compound  space group  case  method  energy relative to the unstrained cell [meV/atom]  mean in-plane stress, positive in tension [GPa]
In2GaAlN4  I-4  +1.5% biaxial strain in the (001) plane  GFN1-xTB (tight binding)  2.339  1.686